Simulation summary

gaseous Sr(O2CH), name: (formato)strontium by binary-encounter-Bethe (BEB) theory on G0W0 levels//ωB97X-D3(BJ) (remark: not checked against measurements) -> Maxwellian-averaged ionization rate coefficient at an electron temperature of 2 eV 3.6e-15 m³/s, Maxwellian-averaged ionization rate coefficient at an electron temperature of 3 eV 1.2e-14 m³/s, Maxwellian-averaged ionization rate coefficient at an electron temperature of 5 eV 3.7e-14 m³/s, Maxwellian-averaged ionization rate coefficient at an electron temperature of 10 eV 1.1e-13 m³/s
polar orthorhombic hafnium oxide [Pca2_1, orthorhombic], point defect La_Hf, charge +1, spin 1, about C1 symmetry, nucleus: O with 2 Hf at 2.02 to 2.13 Å, 1 O at 2.29 Å and 1 La at 2.49 Å, 2.29 Å from the atom with the most spin by HSE06 (remark: a lower, rearranged state exists; the defect's images may have set the spin's place; the electron may be partly the host's own) -> isotropic ¹⁷O hyperfine constant A_iso -23.3 MHz, anisotropic ¹⁷O hyperfine coupling constant b (A∥ = a + 2b) -30.1 MHz, ¹⁷O nuclear quadrupole coupling e²Qq/h -6.01 MHz, EFG asymmetry (Vxx − Vyy)/Vzz 0.54, Voronoi atomic spin population ρ 0.369 electrons, net s-electron spin within the atom's projector augmented-wave sphere 0.008 electrons
deprotonation of [Sr(SO4)(H2O)7] in water to give [Sr(SO4)(OH)(H2O)5]⁻, H2O and H⁺, ligand, in any protonation state: sulfate by ωB97M-V/C-PCM//B3LYP-D4 with no outer waters and a literature proton hydration energy (remark: the same calculation in ωB97M-V/SMD missed its lab check) -> −log Ka at 25 °C 17.8
the aqueous cleavage of the Ge-Ge bond of GeH-Ge at a corner of a ten-atom cage cut from germanium and capped with H, as on a (111) face (a cluster model of germanium) by F⁻, 3 further explicit waters, etchant at 1 mol/L, direct path with no adduct by ωB97M-V/SMD//B3LYP-D4 (remark: this method missed its lab check; ωB97M-V's barriers for Ge and SiGe are far above those from measured etch rates) -> gas-phase electronic contribution to ΔG‡ at 25 °C 8.4 kJ mol⁻¹, continuum solvation contribution to the Gibbs energy of activation at 25 °C 103.5 kJ mol⁻¹, ΔZPVE term in ΔG‡ (25 °C) -9.3 kJ mol⁻¹, thermal enthalpy term in the activation free energy at 25 °C 0.4 kJ mol⁻¹, −TΔ‡S (25 °C) 57.2 kJ mol⁻¹
CH4 adsorbed on bare tetragonal SrTiO3(001) with TiO2 termination, coverage 0.83 per nm², intact by r²SCAN+rVV10 (remark: the real surface's reconstruction is left out) -> adsorption-induced deformation energy of the surface 0.01 eV, adsorbate strain energy (distortion/interaction analysis) 0.01 eV, E_int between the deformed adsorbate and surface -0.28 eV, nonlocal dispersion contribution to the adsorption energy -0.12 eV, adsorption ΔZPE 0.04 eV, highest harmonic wavenumber of the adsorbate 3161 1/cm
the gas-phase dissociative ionization e⁻ + Co(CO)2(NO)(NCMe) → Co(CO)2(NCMe)⁺ (rearranged) + NO + 2 e⁻, NCMe: acetonitrile by B2GP-PLYP-D3(BJ)//ωB97X-D3(BJ) (remark: not checked against measurements) -> thermodynamic threshold energy at 0 K 7.31 eV
Ru_Sc at the Al3Sc(111)//Ti(0001) CSL interface, one solute atom per 0.87 nm², matched at 1:4 surface cells, rotated by 0°, Ti strained by -1.6% and -1.6% by PBEsol (remark: the same calculation in r2SCAN missed its lab check; an idealized interface, with no sites tried inside the Ti; the conductor would break within itself first) -> Rice-Wang change in work of separation per solute atom, solute on the Al3Sc fracture surface (negative if embrittling) 0.25 eV
amorphous Ga-Zn-O with Ga:Zn = 1:5, O atom (neighbours Ga at 1.81 Å (which has 4 O), Zn at 1.99 Å (4 O), Zn at 2.00 Å (4 O), Zn at 2.20 Å (5 O)), defect-free, quenched sample 1, 1 eV broadening, energy scale calibrated to ZnO's measured peak by r²SCAN with half a core hole (remark: such values missed their lab check; a learned potential made the glass) -> O K-edge XANES onset energy at σ = 0.25 Mb 532.47 eV, center of mass of the O K-edge XAS spectrum between 528 and 548 eV 539.02 eV, photon energy of the 1st of 2 absorption maxima at the oxygen K edge 537.3 eV, energy of the 2nd of 2 peaks in the O K-edge XANES 542.9 eV
third intermediate in the aqueous cleavage of the Si-N bond of Si(OSiH3)2(NH2)-NHSiH3 (a cluster model of silicon oxynitride) by HF with HCl, 3 further explicit waters, etchant at 1 mol/L, its parts already together, associative path; at this point: adduct by B3LYP-D4/C-PCM -> internuclear distance of the scissile Si–N bond to the leaving group 1.952 Å, new Si–F bond length 1.703 Å, angle between the newly bound group and the leaving group at the reaction center 88 °
amorphous In-Ga oxide (In:Ga = 1:1), O atom (bonded to 2 In and 1 Ga; 3.94 Å from the defect) at interstitial H (charge +1; as a hydroxyl; nearest metals Ga at 2.5 Å, In at 2.7 Å, In at 2.7 Å, Ga at 2.8 Å and In at 3.1 Å) by HSE06 on r²SCAN geometries (remark: such values missed their lab check; a learned potential made the glass; the sign means little, as η is near 1) -> nuclear quadrupole coupling constant C_Q of ¹⁷O 3.20 MHz
Si(100)-(2×1), with one Cl on each dimer atom, surface Si atom (bonded to Cl and 2 Si, and to O of the adsorbate; 1.9 Å below the adsorbate-free surface's top heavy atom; one of 2 alike) beside reacted SOCl2 (split into Cl2S (with no bond to the surface) and O (on Si)), coverage 0.85 per nm² by HSE06 ΔSCF on r²SCAN+rVV10 geometries (remark: its lab check passed, but had no case like this; other products may be lower) -> Si 2p3/2 BE (vs. E_vac of the adsorbate-free surface, one-point calibration to experiment) 106.72 eV, Si 2p3/2 relative binding energy (substrate line set to zero) 1.65 eV
IGZO [P2/m, monoclinic], point defect v_O, Ga and Zn ordered in rows, charge +1, spin 1/2, on the O site with 3 In and 1 Zn at a mean 2.12 Å, about Cs symmetry, nucleus: In with 5 O at 2.12 to 2.20 Å, with the most spin by PBEsol on HSE06 geometries (remark: this charge is never the stable one; the isotropic part lacks core polarization) -> indium-115 isotropic HFC constant 965 MHz, anisotropic ¹¹⁵In hyperfine interaction constant b (A∥ = a + 2b) 22.1 MHz
the reaction Ni(CO)4* + O* → Ni(CO)3* + CO2* on Ni(111) by harmonic transition-state theory on rev-vdW-DF2 (remark: this method missed its lab check on barriers; the barrier may be far too high, as the path may not begin at the reactant's lowest pose; the path's real top is probably higher; only an estimate, as no saddle converged) -> base-10 logarithm of the per-site reverse rate constant in s⁻¹ at 300 °C and unit coverages 3.1
Ta4N3 [I4/mmm, tetragonal], Mg_i migration, vacancy-ordered rock-salt structure by r2SCAN -> QTAIM (Bader) net atomic charge of Mg at the saddle point 1.56 e, μ(Mg) at the transition state 0 Bohr magnetons, V_rel (saddle point) 19.7 Å³, shortest Mg–N separation in the transition-state geometry 1.88 Å, shortest Mg–Ta separation in the transition-state geometry 2.33 Å
wurtzite AlN with Mg on 8.33% of the cation sites and Sn on 8.33% of the cation sites, stress-free, one quasi-random Al40Mg4Sn4N48 cell, lowest unconstrained path found for polarization reversal in 48 formula units by HSE06 on r²SCAN+rVV10 geometries -> calculated band gap Eg (at the transition state) 3.40 eV
H adsorbed as a single atom on θ-CuAl2(001), Al-terminated, precovered with 6.8 I per square nanometre, 1.46 nm² cell by RPBE//rev-vdW-DF2 (remark: the same calculation in rev-vdW-DF2 missed its lab check on clean surfaces; the surface itself rearranges) -> ΔEf (vs. H2(g)) 0.08 eV, weakening of adsorption relative to the clean surface (positive if weaker) 0.11 eV